(110) CuNiTe surface (F4̄3m), 4.1-Å-thick slab / r²SCAN / work function Φ 4.74 eV
MgIn8Bi6 (R-3), Sb substituting for Bi, 1 in 12 / BEEF-vdW / substitutional energy -0.10 eV
RbO4Br (Pnma), (100) surface, 14.1 Å film / N12-SX / computed min. direct gap 5.703 eV
CoTi₃Zr₃Se₂ (P31m), neutral cobalt-on-zirconium antisite (CoZr), cell size N_atoms = 27 / GGA-PBEsol / density of states within about 0.4 eV of the Fermi energy 0.858 states/eV per atom